DFT results

amorphous SiO<sub>2</sub> with 4.1 OH per 100 Å² of surface, tris(dimethylamino)(methyl)silane adsorbed, surface cell area 1.45 nm² / transition-state theory on r²SCAN+rVV10 (remark: not checked against measurements; one patch of a glass that a learned potential made; the slab has a lower form) / Arrhenius activation energy E<sub>a</sub>,des for desorption of the intact molecule, T = 250 °C: 1.18 eV / log10 of the pre-exponential factor for molecular desorption in s⁻¹ at 250 °C: 20.4 / log10 of the first-order rate constant for molecular desorption in s⁻¹ at 150 °C: 6.4 / log10 of the first-order rate constant for molecular desorption in s⁻¹ at 250 °C: 9.1 / log10 of the first-order rate constant for molecular desorption in s⁻¹ at 350 °C: 10.9 / log10 of the first-order rate constant for molecular desorption in s⁻¹ at 450 °C: 12.2